## KPb4LaSe6 (space group I41/amd)
r²SCAN+rVV10 results
heat of formation: -1.11 eV per atom

## NpWO6 (space group Pc)
r²SCAN+U results
heat of formation: -2.62 eV per atom